Task: estimate the r²SCAN result for Sr3RuN3 (Cmcm).
Answer: m*_DOS (electrons) 4.5 m₀, Nc at 300 K 2.4e+20 per cm³, CB1–CB2 separation within the CBM spin channel 0.10 eV, mh* 1.4 m₀, DOS effective mass m*_DOS (holes) 2.2 m₀ and effective density of states in the valence band at 300 K 8.2e+19 per cm³